We ran harmonic transition-state theory on optB88-vdW//rev-vdW-DF2 on HCl* → Cl* + H* on Cl-precovered Mo(110) (5.3 Cl atoms/nm²) (periodic surface cell of 1.12 square nanometres) (remark: the same calculation in rev-vdW-DF2 missed its lab check on clean surfaces' barriers; the layer rearranges into a higher form than its reference, and a lower one may exist; the saddle is mainly another motion than the bond's breaking) and found that its log10 of the backward rate constant in s⁻¹ (300 °C, per site at unit coverages) is -3.8.
When the N$_\text{O}$–V$_\text{Ga}$ complex in monoclinic Ga$_2$O$_3$ (charge +3, spin 1/2, on the Ga site with 4 O at a mean 1.84 Å and the O site with 3 Ga at a mean 1.91 Å, about Cs symmetry, nucleus: Ga with 5 O at 1.89 to 2.03 Å, 3.27 Å from the atom with the most spin, mean of 2 alike) is calculated with DFT-HSE06 (remark: the isotropic part lacks core polarization), the principal ⁶⁹Ga hyperfine value (smallest in size) is 4.67 MHz, the principal ⁶⁹Ga hyperfine value (middle in size) is 4.83 MHz and the principal ⁶⁹Ga hyperfine value (largest in size) is 8.73 MHz.
When the reaction HfCl4 → HfCl3* + Cl* on a-Ta$_2$O$_5$ with a surface OH coverage of 4.7 per nm² (10 Pa gas pressure, 1.27 nm² cell) is calculated with transition-state theory on rev-vdW-DF2//r²SCAN+rVV10 (remark: this method missed its lab check on sticking probabilities; an unconfirmed saddle; one patch of a glass that a learned potential made; the product can fall back, so it assumes a further step that takes 1 s; the slab has a lower form; with estimated vibrations), the log10 of the net rate per site in s⁻¹, ignoring competing reactions (150 °C) is -1.9, the log10 of the net rate per site in s⁻¹, ignoring competing reactions (250 °C) is -1.7, the log10 of the net rate per site in s⁻¹, ignoring competing reactions (350 °C) is -1.8 and the log10 of the net rate per site in s⁻¹, ignoring competing reactions (450 °C) is -3.3.
When NH$_3$(ads) on CoAl(110), mixed Al–Co termination (periodic surface cell of 0.91 square nanometres) is calculated with optB88-vdW//rev-vdW-DF2 (remark: not checked against measurements; a forced packing, past saturation), the mean adsorption energy per adsorbate (negative if bound) (7.7 per nm²) is -0.39 eV and the mean adsorption energy per adsorbate (negative if bound) (8.8 per nm²) is -0.29 eV.
When gaseous FeO(OH) (name: hydroxooxoiron) is calculated with ωB97X-D3(BJ) (remark: a ground state's spin is unsure), the shortest Fe-O distance (center to ligand) is 1.636 Å, the longest Fe-O distance (center to ligand) is 1.805 Å and the O-Fe-O angle is 171 degrees.
We ran r²SCAN+rVV10 on a C atom (bonded to H and 2 C, and to Al of the surface) of intact adsorbed MgCp2 on amorphous Al$_2$O$_3$ surface at a coverage of 7.2 OH per nm² (adsorbate coverage of 0.90 per nm²) (remark: one small patch, and a learned potential made the glass; the surface is metastable, as it has a lower form; partly dissociated, with a bond stretched by over 18%; a bond of the surface opens) and found that its bond length C-H is 1.09 Å, its shortest bond length C-C is 1.45 Å, its longest bond length C-C is 1.46 Å, its bond length C-Al (to the surface) is 2.08 Å and its height above the adsorbate-free surface's top heavy atom is 0.3 Å.
We ran rev-vdW-DF2 on an adlayer of Me-amd on Si-terminated NiSi2(111) (1.54 nm² cell, Me-amd: N,N'-dimethylacetamidinate) (remark: not checked against measurements) and found that its mean formation energy per adsorbate (0.7 per nm², against CH4(g), NH3(g) and H2(g)) is 3.03 eV, its mean formation energy per adsorbate (1.3 per nm², against CH4(g), NH3(g) and H2(g)) is 3.09 eV, its mean formation energy per adsorbate (2.0 per nm², against CH4(g), NH3(g) and H2(g)) is 3.18 eV, its mean formation energy per adsorbate (2.6 per nm², against CH4(g), NH3(g) and H2(g)) is 3.30 eV, its mean formation energy per adsorbate (3.3 per nm², against CH4(g), NH3(g) and H2(g)) is 3.49 eV and its mean formation energy per adsorbate (3.9 per nm², against CH4(g), NH3(g) and H2(g)) is 3.71 eV.
We ran PBEsol on rescaled r²SCAN geometries on a suspended (100)-oriented film, 0.77 nm in thickness, of NiSi (space group Pnma, orthorhombic) (12 atomic layers, Si termination top and bottom, bulk-truncated d$_{12}$(Si–Ni) = 0.87 Å, ordered O adatoms (5.4 nm⁻²) on the top face only) and found that its density of states at the Fermi level (per atom of the conductor) is 0.411 states/(eV atom).
When the gas-phase dissociative electron attachment e⁻ + HfCpMe3 → HfMe3 + Cp⁻ is calculated with ωB97M-V//ωB97X-D3(BJ) (remark: not checked against measurements), the thermochemical threshold energy at 0 K is 3.01 eV.
We ran DFT-PBEsol on zinc blende AlN with Ca on 4.17% of the cation sites and Zr on 4.17% of the cation sites (stress-free, one quasi-random Al44Ca2Zr2N48 cell) (remark: not checked against measurements) and found that its energy relative to the wurtzite phase is 67.8 meV per formula unit.
When interstitial O at the asymmetric 64° grain boundary (8 -9 1 12)/(3 2 -5 -18) in hcp Ru (site ranked 134 of 159 from the most stable by a learned potential, 0.8 solute atoms per nm²) is calculated with DFT-r2SCAN (remark: not checked against measurements), the segregation energy from its most stable site in bulk Ru (negative if bound) is -0.29 eV.
We ran ωB97M-V without VV10//ωB97X-D3(BJ) on gaseous SiMe2(NEtMe) (name: (ethylmethylamido)dimethylsilicon) (remark: not checked against measurements) and found that its mean static electronic polarizability is 16.3 Å³.